DFT results

Within HSE06, a Si dangling bond (backed by three N) near the interface of SiO2 on Si3N4 (model 2) (2.4 Å deep in a-Si3N4, measured from interface 2) (remark: one site in one model; this method missed its lab check) is found to have a charge transition level above the a-Si3N4 VBM for +1 → 0, at the fixed geometry of the initial charge state of 3.04 eV, a Franck-Condon relaxation energy in charge state 0 after the vertical transition from +1 of 1.93 eV, a charge transition level above the a-Si3N4 VBM for 0 → +1, at the fixed geometry of the initial charge state of -0.37 eV, a Franck-Condon relaxation energy in charge state +1 after the vertical transition from 0 of 1.48 eV and a mass-weighted distortion ΔQ (+1/0) of 2.6 amu^½ Å.